First-principles data

Within MS-PBEl, Ni2BiSbAsP in P21 (remark: doubtful: it includes the strain energy of another functional's geometry) is found to have an energy of mixing from Ni2BiSbAs2 and Ni2BiSbP2 in the P21 structure of 9.905 meV/atom.